Calculated properties

Task: estimate the HSE06 result for N substituting for O complexed with H at an interstitial site (N_O–H_i) in alpha-quartz germanium dioxide.
Answer: pairing energy (energy released on pairing) for EF at midgap 2.04 eV and pairing energy (energy released on pairing) for neutral pair from neutral constituents 4.46 eV